r²SCAN gives KBO2 (R-3c) a calculated band gap of 4.8 eV.